DFT results

α-BiFeO3, Mo at the Fe position, 1 out of 6 | r2SCAN+rVV10 | total spin moment m_s of the cell 2 μB | highest spin magnetic moment among all atomic sites 3.897 μB
Ca2PdAu, thin film exposing the (010) face, thickness ≈ 9 Å, indices referred to the ordered cell, Zn substituted for the outermost Au | LDA | vacuum work function 2.60 eV
tetragonal Ni5GaSe2 in I4/mmm, 2D form, 1L | rVV10 | energy of cleavage 0.54 J/m²
tetragonal Sc2TiSnN in P4/mmm, Fe at the Sn position, 12.5% Fe-doped | HSE06 (remark: doubtful: the cells may be in different spin or electronic states, so their differences needn't come from the stated change) | DOS near E_F (about ±0.4 eV) 0.369 states/eV per atom
tetragonal ordered Rb0.8K0.2I in I4/mmm, (100) surface, 10.2 Å thin film | HSE06 | conduction band minimum below the vacuum level 1.61 eV
monoclinic Zn2Si2As3Sb in C2, Ge at the Sb position, 1 out of 4 | TASK (remark: doubtful) | total spin moment m_s of the cell 0.336 μB | highest spin magnetic moment among all atomic sites 0.095 μB
monoclinic ordered MgSe0.5Te0.5 in Cm, As at the Se position (site 2 of 2), 1 out of 12 | r2SCAN | substitution energy 2.85 eV
tetragonal Li2ZnSiS4 in I-4, (100) surface, 13.8 Å thin film | HSE06 | mean distance to the closest neighbouring atom 2.211 Å | slab thickness d between the centres of the outermost atoms 13.79 Å | smallest interatomic separation 2.074 Å